Computed values

We ran r²SCAN+rVV10 on MnP-type PdSi and found that its density of states N(E) averaged over approximately EF ± 0.4 eV is 0.270 states/eV per atom.
We ran WC on As incorporated on the Si sublattice (As_Si) (next to 9 Si, 2 Ti and 3 Zr) in TiZrSi4 (space group F222) (6.25% As doping) and found that its density of states N(E) averaged over approximately EF ± 0.4 eV is 0.309 states/eV per atom.
When Al4CuRu (space group P4/mmm) is calculated with LDA (VWN), the density of states N(E) averaged over approximately EF ± 0.4 eV is 0.480 states/eV per atom.
When Pb incorporated on the Al sublattice (Pb_Al) (site 1 of 5) in Al10MoW (space group P312) (10% Pb doping) is calculated with PW91, the density of states N(E) averaged over approximately EF ± 0.4 eV is 0.267 states/eV per atom.
We ran DFT-PBEsol on Al6Co5Ru (space group P4/mmm) and found that its density of states N(E) averaged over approximately EF ± 0.4 eV is 0.450 states/eV per atom.
When orthorhombic WTe2 is calculated with r²SCAN+rVV10, the density of states N(E) averaged over approximately EF ± 0.4 eV is 0.245 states/eV per atom.
We ran DFT (r2SCAN) on a neutral Hf vacancy defect (v_Hf) in NiCoHfSi2 (space group I-4m2) (25 atoms per supercell) and found that its density of states N(E) averaged over approximately EF ± 0.4 eV is 0.622 states/eV per atom.
When Be12Pt (space group I4/mmm) is calculated with DFT (LDA), the density of states N(E) averaged over approximately EF ± 0.4 eV is 0.144 states/eV per atom.